Simulation summary

reaction RhCp(CO)2(g) + 5 NH3(g) → Rh(s) + 5 HCN(g) + 2 CO(g) + 15/2 H2(g)
functional: rev-vdW-DF2
remark: this method missed its lab check, putting depositions too far uphill
electronic reaction energy: 11.40 eV
reaction free energy with each gas at 1 bar (200 °C): 4.10 eV
reaction free energy with each gas at 1 bar (300 °C): 2.96 eV
reaction free energy with each gas at 1 bar (400 °C): 1.80 eV

hydroxylated monoclinic HfO2(-111), with 2.3 terminal OH and 2.3 bridging OH per nm², surface O atom (bonded to Hf, and to Hf of the adsorbate; accepting an H bond from O; 0.1 Å above the adsorbate-free surface's top heavy atom) beside the adsorbed product of the step O-H* + Hf(MeCp)2Me(OMe) → O-Hf(MeCp)2Me* + MeOH, coverage 0.76 per nm²
functional: r²SCAN ΔSCF on r²SCAN+rVV10 geometries
remark: its lab check passed, but had no case like this; the product may have lower forms
core-level O 1s binding energy (from the vacuum level of the adsorbate-free surface, calibrated to one measured line): 534.55 eV
core-level O 1s binding-energy shift (relative to the substrate's own line): -0.65 eV
initial-state part of the O 1s shift (relative to the substrate's own line): -0.59 eV
final-state (screening) part of the O 1s shift (relative to the substrate's own line): -0.06 eV

c-BAs, substitutional molybdenum on the boron site, charge +1, 2 unpaired electrons, no free-carrier scattering, 1e20 defects/cm³
functional: HSE06 (partly with r²SCAN force constants) + T-matrix and Boltzmann transport
remark: the same calculation in r2SCAN missed its lab check on dopants that give free carriers; leaves out scattering by the defect's spin or reorientation; from a small supercell, whose images affect the defect strongly
mean phonon-defect scattering rate (1.5 THz): 1.9 ns⁻¹
mean phonon-defect scattering rate (2 THz): 20 ns⁻¹
mean phonon-defect scattering rate (3 THz): 67 ns⁻¹
mean phonon-defect scattering rate (4 THz): 100 ns⁻¹
mean phonon-defect scattering rate (6 THz): 86 ns⁻¹
mean phonon-defect scattering rate (8 THz): 52 ns⁻¹

Si(100)-(2×1):H with one H on each dimer atom, etch step (*Si)2(*SiH)GeF + HF(g) + H2O(g) → (*Si)2GeF2 + *SiH2 + H2O(g) (HF breaking the Ge-Si dimer bond, with H2O as the proton's relay; Ge in place of the reacting Si atom), 1.18 nm² cell
functional: HSE06-D3(BJ)//r²SCAN+rVV10
remark: not checked against measurements
co-adsorption energy of both molecules before reaction (negative if bound): -0.86 eV
reaction energy (from the separated reactants to the separated products): -0.52 eV
reaction energy (from the separated reactants to the adsorbed products, before desorption): -0.80 eV
desorption energy of the gaseous product: 0.28 eV

the gas-phase protolysis Co(acac)2 + N2H4 → Co(NH2NH)(acac) + Hacac, Hacac: acetylacetone (enol), acac: acetylacetonate
functional: collision-limit rate theory on PBE0-D3(BJ)//ωB97X-D3(BJ)
remark: the same calculation in ωB97M-V missed its lab check on rates; no saddle was found, and the real rate may be far lower; a ground state's spin is unsure
log10 of an upper bound on the rate constant in cm³ molecule⁻¹ s⁻¹ (100 °C, high-pressure limit): -26.1
log10 of an upper bound on the rate constant in cm³ molecule⁻¹ s⁻¹ (200 °C, high-pressure limit): -22.0
log10 of an upper bound on the rate constant in cm³ molecule⁻¹ s⁻¹ (300 °C, high-pressure limit): -19.4
log10 of an upper bound on the rate constant in cm³ molecule⁻¹ s⁻¹ (400 °C, high-pressure limit): -17.5

fivefold site on the (100) surface of ScF₃, reaction Sc* + 3 F* + 2 Hacac(g) → Sc vacancy + ScF(acac)2(g) + 2 HF(g) at a top Sc atom (originally bonded to 5 F), 1.62 nm² cell
functional: HSE06-D3(BJ)//r²SCAN+rVV10
remark: r2SCAN+rVV10 missed its lab check on which materials etch; the vacancy's form may be peculiar to r2SCAN+rVV10
overall reaction energy per atom removed: 4.60 eV

low-density amorphous InGaZnO₄ (5.53 g/cm³), O atom (neighbours Ga at 1.81 Å (which has 4 O), Zn at 1.99 Å (4 O), In at 2.06 Å (4 O); 1.8 Å from the defect) at an O vacancy (charge +2; the missing O was bonded to 3 In and 1 Ga; nearest metals Ga at 2.1 Å, In at 2.4 Å, In at 2.4 Å, In at 2.6 Å and In at 3.1 Å), 1 eV broadening, energy scale calibrated to ZnO's measured peak
functional: r²SCAN with half a core hole
remark: such values missed their lab check; a learned potential made the glass
onset of the O K-edge absorption (where the cross-section reaches 0.25 Mb): 531.64 eV
centroid of the O K-edge absorption (over 528 to 548 eV): 538.82 eV
peak energy of the O K-edge absorption (1st of 2 peaks): 535.9 eV
peak energy of the O K-edge absorption (2nd of 2 peaks): 543.1 eV

methyl-terminated amorphous SiO₂ with residual OH (2.8 Si-CH₃ and 1.4 OH per nm²), a model of SiOCH, (1,3-cyclohexadiene)(p-cymene)ruthenium adsorbed on a full inhibitor layer of (dimethylamino)trimethylsilane (bound by SiMe3(NMe2) + H* → SiC3H9* + C2H7N; 0.7 per nm²), 1.45 nm² cell, gas at 10 Pa
functional: transition-state theory on optB88-vdW//r²SCAN+rVV10
remark: not checked against measurements; one patch of a glass that a learned potential made; the slab may have a lower form; with estimated vibrations
log10 of the equilibrium fractional coverage by the intact molecule, ignoring reactions (250 °C): -5.1

gas-phase reaction Al(CH3)3 + SiH3OH → Al(OSiH3)(CH3)2 + CH4, second reactant: a molecular model of a lone silanol, in its smallest model; surface modeled: silica
functional: PW6B95-D3(BJ)//ωB97X-D3(BJ)
remark: not checked against measurements
reaction enthalpy at 298 K: -174.2 kJ/mol

bond scission in CH₂NH* giving CH₂* and NH* on C49-TiSi₂(021) terminated by Si atoms (lattice constants a < c < b)
functional: RPBE//rev-vdW-DF2
remark: the surface itself rearranges
activation barrier from the adsorbed reactant: 0.87 eV

V_O + N near the interface of a-HfO₂ on a-InGaZn₄O₇, 2.7 Å into the amorphous InGaZn4O7 from interface 1
functional: r²SCAN
remark: one site in one model; includes a wider rearrangement of the stack; a lower structure may be missing; not checked against measurements
passivation reaction energy (negative if exothermic) exchanging atoms with N2 molecules (Fermi level at mid-gap of amorphous InGaZn4O7): 2.71 eV
passivation reaction energy (negative if exothermic) from NH3, releasing 3/2 H2 (Fermi level at mid-gap of amorphous InGaZn4O7): 3.70 eV

pristine (001) facet of monoclinic-phase WO₃, ordered monolayer of the thiol C2H6S (R-SH → RS* + H*, R = ethyl, H* on a surface anion), 3.69 molecules per nm², 2 per cell
functional: rev-vdW-DF2
remark: not checked against measurements; protons moved, so the layer isn't quite the equation's product
reaction energy per molecule (from the uncoated surface and the gas, negative if favourable): -1.10 eV
reaction energy per area (from the uncoated surface and the gas, negative if favourable): -4.1 eV/nm²